Computed values

When the neutral point defect V$_{\mathrm{Al}}$ in MgAl$_2$ (#227) (Mg-rich limit, 48-atom supercell) is calculated with PBE (remark: doubtful: it includes the strain energy of another functional's geometry), the defect formation enthalpy ΔH$_f$ is 0.57 eV. When ditantalum silicide (Ta$_2$Si) (#140) is calculated with PBEsol, the N(E) within ~0.4 eV of E$_F$ is 0.590 states/eV per atom. When a neutral O vacancy (next to 1 Si) in Mg4SnSiO8 (F-43m) (28-atom cell, from the pure elements) is calculated with r²SCAN, the defect formation enthalpy ΔH$_f$ is 6.69 eV. We ran revPBE on the (001) surface of CuAuSn (I4/mmm) (12.8 Å film) (remark: doubtful: the k-mesh, or the interpolation on it, may be too coarse) and found that its N(E) within ~0.2 eV of E$_F$ is 0.406 states/eV per atom. We ran rev-vdW-DF2 on Pd substituting for Li in LiVO2 (P4/mmm) (1 in 8) and found that its N(E) within ~0.4 eV of E$_F$ is 0.575 states/eV per atom, its total spin magnetic moment of the cell is 0.003 Bohr magnetons and its max. atomic spin moment m$_s$ is 1.455 Bohr magnetons. When the (010) surface of CdHg2ZnS4 (Cm) (8.2 Å film) is calculated with HSE06@PBE, the ionization potential is 6.51 eV. When a (11$\bar{2}$0)-oriented alpha-manganese monotelluride surface (#194) (6.3 Å thick layer) is calculated with LDA (remark: not the ground state), the N(E) within ~0.4 eV of E$_F$ is 0.830 states/eV per atom, the spin polarization P close to the Fermi level is -18.50 % and the max. atomic spin moment m$_s$ is 3.792 Bohr magnetons. We ran PBEsol on a (11$\bar{2}$0)-oriented Ca$_2$NI surface (#166) (3.8 Å thick layer) and found that its mean distance to the closest neighbouring atom is 2.464 Å, its extent of the slab's atomic coordinates along the surface normal is 2.887 Å and its shortest nearest-neighbor distance is 2.209 Å. We ran PBE+D3(BJ) on a (11$\bar{2}$0)-oriented GeSi$_2$C$_2$Sn surface (#156) (3.5 Å thick layer) and found that its electron affinity is 4.20 eV. When the neutral point defect V$_{\mathrm{O}}$ (next to 2 Li, 1 Ni and 1 W) in Li$_2$NiW$_2$O$_8$ (#2) (cell size N$_{atoms}$ = 26) is calculated with revPBE (remark: doubtful: the moment doesn't fit the electron count, so bands are partly filled on this k-mesh), the calculated widest gap in the density of states around E$_F$ is 0.281 eV and the calculated highest occupied to lowest unoccupied eigenvalue gap is 0.000 eV. When a (001)-oriented alpha-magnesium dihydride surface (9.0 Å thick layer) is calculated with PBE+D3, the electron affinity is 1.89 eV. When a (001)-oriented B1 magnesium selenide surface (16.3 Å thick layer) is calculated with revPBE, the electron affinity is 3.28 eV. We ran r²SCAN on C substituting for N (site 2 of 2) in beta-Si3N4 (P63/m) (1 in 16) and found that its lattice constant a is 7.623 Å, its lattice constant c is 2.923 Å, its mean dopant-site bond length (CN = 3) is 1.802 Å and its ΔV/V (per-atom volumes) is 1.341 %. When Co2NiSi6 (P-3m1) is calculated with PBE, the lattice constant a is 3.808 Å, the lattice constant c is 9.273 Å, the volumetric mass density is 4.921 g cm⁻³, the mean distance to the closest neighbouring atom is 2.304 Å and the shortest nearest-neighbor distance is 2.283 Å. When a neutral Al-on-Ga antisite in Ga2AlPAs2 (I-4m2) (30-atom cell) is calculated with PBEsol, the mean radial shift ⟨Δr⟩ of the defect's first neighbours (negative if inward) is 0.004 Å and the maximum change in position of a host atom is 0.008 Å. When In$_3$Ga$_2$P$_4$As (#160) is calculated with LDA (remark: doubtful: the gap is so narrow that the bands may be inverted), the CBM effective mass is 0.03 m_e. We ran PBE on PtPdGe$_2$ (#26) and found that its lattice constant a is 3.697 Å, its unit-cell edge length b is 6.248 Å, its lattice constant c is 5.802 Å, its volumetric mass density is 11.07 g cm⁻³, its mean distance to the closest neighbouring atom is 2.514 Å and its shortest nearest-neighbor distance is 2.500 Å. When ScMn2AlC (P4/mmm) is calculated with PBEsol, the magnetic moment is 0.48 μ_B/atom. When Pb substituting for Tl (site 2 of 2) in Tl4TiSnF12 (P-3m1) (1 in 8) is calculated with r²SCAN, the total spin magnetic moment of the cell is 1 Bohr magnetons and the max. atomic spin moment m$_s$ is 0.143 Bohr magnetons. When a (010)-oriented Pb$_3$Se$_2$Te surface (#15) (13.2 Å thick layer) is calculated with PET-OMAD-S (machine-learned potential), the surface energy σ is 0.32 J m⁻². When Ti$_4$CN (#119) is calculated with PBEsol, the cell volume per atom is 12.7 Å3/atom. When a (001)-oriented CdIn$_2$ surface (#12) (22.8 Å thick layer) is calculated with PBEsol, the mean distance to the closest neighbouring atom is 3.150 Å, the extent of the slab's atomic coordinates along the surface normal is 20.32 Å and the shortest nearest-neighbor distance is 3.141 Å. We ran HSE06 on Mn substituting for Mg (next to 2 Se and 2 Te) in Mg3SeTe2 (I-4m2) (6.67% Mn) and found that its calculated widest gap in the density of states around E$_F$ is 2.914 eV, its calculated highest occupied to lowest unoccupied eigenvalue gap is 2.914 eV, its total spin magnetic moment of the cell is 5 Bohr magnetons and its max. atomic spin moment m$_s$ is 4.492 Bohr magnetons. We ran PBE on the point defect Sn$_{\mathrm{In}}$ (site 3 of 3) in a sheet of ordered In$_{0.75}$Ga$_{0.25}$Se (8.33% Sn-doped) and found that its workfunction is 4.12 eV.